diamond-cubic germanium, substitutional Pb by r2SCAN -> Bader charge on Pb for defect charge state q = 0 0.10 e
monoclinic ZrO2 [P21/c], Pb on Zr's site by r2SCAN -> Bader charge on Pb for defect charge state q = 0 2.23 e, Bader charge on Pb for defect charge state q = -2 1.43 e
ordered Hf0.5Zr0.5O2 [P-1], substitutional Pb impurity at the Hf site, chemically ordered alloy by r2SCAN (remark: this charge state isn't settled) -> Bader charge on Pb for defect charge state q = +2 2.20 e
Pb substituting for W in free-standing monolayer 2H-WS2 by HSE06 (remark: the same atoms are lower as another defect; such sites, shapes and spins missed their lab check) -> Bader partial charge on the Pb atom, cell charge -1 1.19 e, M_tot (spin only, q = -2) 0.0 μ_B, d(Pb–S) to the nearest neighbour at q = -2 2.60 Å, Bader partial charge on the Pb atom, cell charge -2 1.21 e
monoclinic hafnium oxide, substitutional Pb impurity at the Hf site by r2SCAN (remark: this charge state isn't settled) -> Bader charge on Pb for defect charge state q = +2 2.21 e
B-tantalum pentoxide, substitutional Pb impurity at the Ta site by r2SCAN -> Bader charge on Pb for defect charge state q = +1 2.27 e, Bader charge on Pb for defect charge state q = -1 2.30 e, Bader charge on Pb for defect charge state q = -3 1.51 e
Aurivillius-phase strontium bismuth tantalate [Cmc2_1], substitutional Pb impurity at the Bi site by r2SCAN (remark: this charge state isn't settled) -> Bader charge on Pb for defect charge state q = +1 2.09 e